| compound | space group | theory | result |
|---|---|---|---|
| VSBr | P21/m | r²SCAN+rVV10 | magnetisation 0.36 T |
| CrV2O7 | Pa-3, no. 205 | HSE06 | sizes of the largest moments within atomic spheres (Cr) 1.65 μB |